First-principles data

[GGA-PBEsol] Hf₃Mn₂Pd in P4/mmm: cell volume per atom = 15.9 Å3/atom
[PET-OMat-S (machine-learned potential)] SeSnTe in I2₁2₁2₁: cell volume per atom = 38.0 Å3/atom
[EAM (force field)] FeCo9Pd2 in P3m1: cell volume per atom = 11.9 Å3/atom
[SevenNet-l3i5 (machine-learned potential)] IrLaO₆Sb in P312: cell volume per atom = 14.3 Å3/atom